{"compound": "GeCl4 adsorbed on α-quartz SiO2(0001) with 9.7 × 10¹⁴ geminal silanols per cm²", "system": "coverage 0.70 × 10¹⁴ cm⁻², molecular state", "method": "ωB97M-V//r²SCAN+rVV10", "remark": "the same calculation in r2SCAN+rVV10 missed its lab check", "adsorption energy (negative if bound) [eV]": -0.44}